Calculations on Hf₃GeO₈ (Amm2) with PBEsol yield a density of 9.557 g/cm³, a mean distance to the nearest neighbour of 1.953 Å, a lattice constant a of 3.537 Å, a lattice constant b of 6.890 Å, a lattice constant c of 10.49 Å and a mean distance from the Ge site to its 4 nearest neighbours of 1.902 Å.
With r2SCAN+rVV10, we obtain for PdMoSe₄ (P2/m) a density of 6.782 g/cm³, a mean distance to the nearest neighbour of 2.525 Å, a lattice constant a of 5.600 Å, a lattice constant b of 3.513 Å, a lattice constant c of 6.453 Å and a β of the conventional cell of 91.82 °.
Calculations on tetragonal Mo₅Si₃ (I4/mcm) with PBE yield a density of 8.017 g/cm³, a mean distance to the nearest neighbour of 2.502 Å, a lattice constant a of 6.389 Å, a lattice constant c of 11.45 Å and a mean distance from the Mo site to its first shell of neighbours of 2.771 Å. When it is measured, the density is 8.1 g/cm³ (tetragonal) and a = 9.59, c = 4.87 Å (D8m).
With PBE, we obtain for TiVCrN₃ (P3m1) a density of 5.891 g/cm³, a mean distance to the nearest neighbour of 2.068 Å, a lattice constant a of 2.969 Å, a lattice constant c of 7.122 Å and a mean distance from the Cr site to its 6 nearest neighbours of 2.067 Å.